Computed values

[CHGNet 0.3.0 (machine-learned potential)] CrPtO2 in C2/m, -1% biaxial strain in the (010) plane: average volume per atom = 11.7 Å3/atom